First-principles data

r2SCAN shifted to the HSE06 gap predicts that Li<sub>8</sub>N<sub>2</sub>Se (I4<sub>1</sub>md) has a direct absorption onset at α = 1 μm⁻¹ of 3.10 eV, a calculated optical absorption onset relative to E<sub>g</sub> of 0.10 eV, a direct absorption onset at α = 10 μm⁻¹ of 4.01 eV, an optical absorption coefficient for vertical transitions at a wavelength of 589 nm of 0.00 per μm and a photovoltaic efficiency limit of a 0.5 μm film from direct optical transitions of 3.5 %.